Calculated properties

We ran rev-vdW-DF2//r2SCAN+rVV10 on the reaction In-O-H* + HfCl4 → In-O-HfCl3* + HCl (next cycle's ligand exchange; following O-H* + InMe3 → O-InMe2* + CH4 and then O-InMe2* + H2O → O-InMe(OH)* + CH4 and then O-InMe(OH)* + H2O → O-In(OH)2* + CH4; the grafted In is bonded to one O and one OH of the surface) on hydroxylated α-cristobalite SiO$_2$(101) with 4.9 single silanols per nm² (1.63 nm² cell) (remark: not checked against measurements) and found that its reactant adsorption energy (negative if bound) is -1.75 eV, its energy of the separated products relative to the separated reactants is -0.36 eV, its reaction energy for the lowest-energy site found, between separated reactants and separated products is -0.46 eV, its energy change from separated reactants to products still adsorbed on the surface is -0.61 eV and its desorption energy E$_{des}$ (gaseous product) is 0.25 eV. We ran r²SCAN on an O atom (bonded to 1 In and 2 Ga; 2.89 Å from the defect) at an O vacancy (charge 0; the missing O was bonded to 1 Ga and 3 Zn; nearest metals Zn at 1.7 Å, Zn at 1.8 Å, Ga at 1.8 Å, Zn at 2.6 Å and In at 3.4 Å) in glassy InGaZnO$_4$ (remark: not checked against measurements; a learned potential made the glass; with the core hole its sign may differ) and found that its O 1s binding energy shift in the initial-state approximation, relative to the O mean in the pristine film is -0.28 eV and its initial-state chemical shift of the O 1s XPS binding energy from the same atom's defect-free value is 0.01 eV.